HfO2/SiO2 gate stack on Si0.75Ge0.25(001) biaxially strained to Si, O atom (bonded to 2 Si at 1.62 to 1.64 Å with an angle of 132°; 4.2 Å from the defect's centre; 0.9 Å into the amorphous SiO2 from the Si0.75Ge0.25/SiO2 interface at the channel's upper face) at a Si vacancy with added 2 H (charge 0; 2.5 Å into the Si0.75Ge0.25 from the Si0.75Ge0.25/SiO2 interface at the channel's upper face) in a stack | HSE06 (remark: one small model of the interface; the alloy is an ordered stand-in) | intrinsic-atomic-orbital (IAO) charge of O (ground state): -0.91 e
GeO2 on (001)-oriented Ge, O atom (bonded to 1 H at 0.96 Å and 1 Ge at 1.74 Å with an angle of 117°; bonded to the added H; 1.9 Å into the amorphous GeO2 from the interface) at interstitial H (charge 0; spin moment 1 μB; 2.4 Å into the amorphous GeO2 from the interface) in a stack | HSE06 (remark: one small model of the interface; the H stays a proton, with its electrons on the stack's own atoms) | intrinsic-atomic-orbital (IAO) charge of O (ground state): -0.79 e
SiO2 on 4H-SiC(1-100), O atom (bonded to 2 Si at 1.61 to 1.62 Å with an angle of 146°; 5.2 Å from the defect's centre; 6.0 Å into the amorphous SiO2 from the other interface) at an O vacancy (charge 0; 4.6 Å into the amorphous SiO2 from the interface) in a stack | HSE06 (remark: one small model of the interface) | intrinsic-atomic-orbital (IAO) charge of O (ground state): -0.93 e